Simulation summary

Q: What does RPBE give for the (001) surface of CsNi10Ge6 (space group P4/mmm)?
A: The adsorption energy of H by RPBE is -0.13 eV.

Q: What does RPBE give for the rhombohedral Sc2PS (10-14) surface (space group No. 166) (slab: large)?
A: The adsorption energy of H by RPBE is 0.53 eV, the adsorption energy of CO by RPBE is -0.42 eV and the adsorption energy of H less that of CO by RPBE is 0.96 eV.

Task: estimate the RPBE result for the (101) surface of YPa3Pt4 (space group P-1).
Answer: adsorption energy of H by RPBE -0.43 eV, adsorption energy of CO by RPBE -1.75 eV and adsorption energy of H less that of CO by RPBE 1.33 eV

Q: What does RPBE give for the monoclinic Cr7Rb3O12 (001) surface (space group No. 12)?
A: The adsorption energy of H by RPBE is -0.01 eV.

Q: What does RPBE give for the monoclinic Co2TiScSi2 (101) surface (space group No. 11)?
A: The adsorption energy of H by RPBE is -0.86 eV, the adsorption energy of NH2 by RPBE is -1.00 eV and the adsorption energy of H less that of NH2 by RPBE is 0.13 eV.

Task: estimate the RPBE result for the (100) surface of FeCoSi2 (space group P21).
Answer: adsorption energy of H by RPBE 0.01 eV

Q: What does RPBE give for the triclinic TiHf8ScN12 (10-4) surface (space group No. 2)?
A: The adsorption energy of H by RPBE is -0.69 eV, the adsorption energy of S by RPBE is -1.31 eV and the adsorption energy of H less that of S by RPBE is 0.61 eV.

Q: What does RPBE give for the orthorhombic Ga5Os2Si (111) surface (space group No. 58) (slab: large)?
A: The adsorption energy of H by RPBE is -0.55 eV, the adsorption energy of S by RPBE is -0.73 eV and the adsorption energy of H less that of S by RPBE is 0.17 eV.

Task: estimate the RPBE result for the orthorhombic Au4Pt7Ti3 (010) surface (space group No. 65) (slab: large).
Answer: adsorption energy of H by RPBE 0.10 eV, adsorption energy of CO by RPBE -0.36 eV and adsorption energy of H less that of CO by RPBE 0.46 eV

Q: What does RPBE give for the tetragonal Bi4Nb5 (110) surface (space group No. 87) (slab: large)?
A: The adsorption energy of H by RPBE is 0.25 eV, the adsorption energy of OH by RPBE is -0.53 eV and the adsorption energy of H less that of OH by RPBE is 0.78 eV.

Q: What does RPBE give for Mo5SiAs2 (space group I4/mcm) (slab: large)?
A: The adsorption energy of H by RPBE is -0.64 eV, the adsorption energy of N by RPBE is -1.06 eV and the adsorption energy of H less that of N by RPBE is 0.42 eV.

Q: What does RPBE give for the orthorhombic Sn3NiY (131) surface (space group No. 65)?
A: The adsorption energy of H by RPBE is -0.23 eV, the adsorption energy of CH3 by RPBE is 0.78 eV and the adsorption energy of H less that of CH3 by RPBE is -1.01 eV.

Q: What does RPBE give for the (001) surface of Rh2SnTe (space group Pmn21)?
A: The adsorption energy of H by RPBE is -0.16 eV.

Q: What does RPBE give for the tetragonal AgMo4B4Sb (001) surface (space group No. 121) (slab: large)?
A: The adsorption energy of H by RPBE is 0.85 eV.

Task: estimate the RPBE result for the hexagonal ZnCu7Ni4 (0001) surface (space group No. 173).
Answer: adsorption energy of H by RPBE -0.13 eV

Task: estimate the RPBE result for the tetragonal Rh6NiMg4As6 (111) surface (space group No. 119).
Answer: adsorption energy of H by RPBE -0.26 eV, adsorption energy of CH3 by RPBE 0.77 eV and adsorption energy of H less that of CH3 by RPBE -1.04 eV